{"formula": "AgSi2As3", "sg": "Cc", "xc": "HSE06+D3", "calculated smallest direct band-gap energy Eg,dir [eV]": 0.75, "density [g/cc]": 5.06, "energy above the convex hull of competing phases [meV/atom]": 82}
{"formula": "K2PdH6", "sg": "Fm-3m", "xc": "HSE06", "calculated smallest direct band-gap energy Eg,dir [eV]": 4.50}
{"formula": "LuCuZnAs2", "sg": "Pnma", "xc": "HSE06", "calculated smallest direct band-gap energy Eg,dir [eV]": 0.44}
{"formula": "CaNiCo2O6", "sg": "C2/m", "xc": "r²SCAN+rVV10", "calculated smallest direct band-gap energy Eg,dir [eV]": 0.98}
{"formula": "BaYMnH6", "sg": "F-43m", "xc": "HSEsol", "calculated smallest direct band-gap energy Eg,dir [eV]": 2.21, "calculated band gap including spin-orbit coupling [eV]": 1.94, "density [g/cc]": 4.95, "energy above the convex hull of competing phases [meV/atom]": 154}
{"formula": "PbCdTe2", "sg": "I-42d", "xc": "HSE06", "calculated smallest direct band-gap energy Eg,dir [eV]": 2.05, "calculated band gap including spin-orbit coupling [eV]": 1.32}
{"formula": "ZnSi2S", "sg": "R3m", "xc": "HSE06", "calculated smallest direct band-gap energy Eg,dir [eV]": 2.14, "density [g/cc]": 3.16, "energy above the convex hull of competing phases [meV/atom]": 122}
{"formula": "NdTeF", "sg": "P4/nmm", "xc": "HSE06", "remark": "4f levels left out", "calculated smallest direct band-gap energy Eg,dir [eV]": 1.02, "calculated band gap including spin-orbit coupling [eV]": 0.71}
{"formula": "Li3Cu3SeS2", "sg": "Cmcm", "xc": "HSE06", "calculated smallest direct band-gap energy Eg,dir [eV]": 1.98, "calculated band gap including spin-orbit coupling [eV]": 1.97}
{"formula": "Tl3GeTe3", "sg": "R-3", "xc": "HSE06", "calculated smallest direct band-gap energy Eg,dir [eV]": 1.01}
{"formula": "Pd3As2Se4", "sg": "C2/c", "xc": "HSE06", "calculated smallest direct band-gap energy Eg,dir [eV]": 1.11}
{"formula": "Sr2Pd3O8", "sg": "R-3m", "xc": "HSE06", "calculated smallest direct band-gap energy Eg,dir [eV]": 2.54, "calculated band gap including spin-orbit coupling [eV]": 2.43, "density [g/cc]": 5.77, "energy above the convex hull of competing phases [meV/atom]": 18}
{"formula": "TiRe2O6", "sg": "P-31m", "xc": "HSE06", "calculated smallest direct band-gap energy Eg,dir [eV]": 0.15, "calculated band gap including spin-orbit coupling [eV]": 0.00}
{"formula": "Bi2ThO4Cl2", "sg": "I4/mmm", "xc": "HSE06", "calculated smallest direct band-gap energy Eg,dir [eV]": 3.87, "density [g/cc]": 8.10, "energy above the convex hull of competing phases [meV/atom]": 33}
{"formula": "LuCdF5", "sg": "P21/c", "xc": "PBE0", "calculated smallest direct band-gap energy Eg,dir [eV]": 7.60, "density [g/cc]": 7.09}
{"formula": "SrCaTa3NbSi8O28", "sg": "P1", "xc": "HSE06", "calculated smallest direct band-gap energy Eg,dir [eV]": 5.15}
{"formula": "La3BiO3Se3", "sg": "R-3m", "xc": "HSE06", "calculated smallest direct band-gap energy Eg,dir [eV]": 1.80, "calculated band gap including spin-orbit coupling [eV]": 0.95}
{"formula": "ZnAl2SiN4", "sg": "Pmn21", "xc": "HSE06", "calculated smallest direct band-gap energy Eg,dir [eV]": 5.36, "density [g/cc]": 4.08, "energy above the convex hull of competing phases [meV/atom]": -5}
{"formula": "BaLa2ZnS5", "sg": "I4/mcm", "xc": "HSE06", "calculated smallest direct band-gap energy Eg,dir [eV]": 2.33}
{"formula": "Lu2Cu2O5", "sg": "Pna21", "xc": "HSE06", "calculated smallest direct band-gap energy Eg,dir [eV]": 3.66}
{"formula": "(OF3)(PF6)", "sg": "R3", "xc": "HSE06", "calculated smallest direct band-gap energy Eg,dir [eV]": 2.97}
{"formula": "spinel ZnRh2O4", "xc": "HSE06", "calculated smallest direct band-gap energy Eg,dir [eV]": 2.90, "measured": "band gap = 2.2 eV (spinel, approximate)"}
{"formula": "BaB4O7", "sg": "P21212", "xc": "HSE06", "calculated smallest direct band-gap energy Eg,dir [eV]": 9.13}
{"formula": "SrTa2N4", "sg": "P63", "xc": "HSE06", "calculated smallest direct band-gap energy Eg,dir [eV]": 3.84, "density [g/cc]": 6.91, "energy above the convex hull of competing phases [meV/atom]": 13}
{"formula": "PbHfGeO5", "sg": "P-1", "xc": "HSE06", "calculated smallest direct band-gap energy Eg,dir [eV]": 4.75, "calculated band gap including spin-orbit coupling [eV]": 4.27}
{"formula": "zinc-blende Ge0.5Si0.5", "sg": "F-43m", "xc": "HSE06", "calculated smallest direct band-gap energy Eg,dir [eV]": 2.50, "density [g/cc]": 3.91}
{"formula": "KNbO2", "sg": "P63/mmc", "xc": "HSE06", "calculated smallest direct band-gap energy Eg,dir [eV]": 2.28, "calculated band gap including spin-orbit coupling [eV]": 1.88}
{"formula": "TlBiHf2(BO3)4", "sg": "P-1", "xc": "HSE06", "calculated smallest direct band-gap energy Eg,dir [eV]": 4.53, "calculated band gap including spin-orbit coupling [eV]": 3.32}
{"formula": "NaFeH3", "sg": "Pm-3m", "xc": "r2SCAN", "calculated smallest direct band-gap energy Eg,dir [eV]": 1.06}
{"formula": "Cs3KSnO4", "sg": "P21/c", "xc": "HSE06", "calculated smallest direct band-gap energy Eg,dir [eV]": 4.05, "calculated band gap including spin-orbit coupling [eV]": 4.02}
{"formula": "SrThTa2O8", "sg": "P2", "xc": "r2SCAN", "calculated smallest direct band-gap energy Eg,dir [eV]": 4.70}
{"formula": "Sc3InO6", "sg": "Pcca", "xc": "HSE06", "calculated smallest direct band-gap energy Eg,dir [eV]": 5.06}